DFT results

Ga dangling bond (backed by three N) after H addition, near the interface of Si3N4 on the polar faces of Al0.25Ga0.75N, 0.6 Å into the Al0.25Ga0.75N from interface 1, the metal face, (0001), of Al0.25Ga0.75N against Si3N4
functional: r2SCAN
remark: one site in one model; shallow levels aren't counted; a lower structure may be missing; a form with H as a separate proton is probably lower
lowest-energy charge state over the entire Al0.25Ga0.75N bandgap: 0.00 e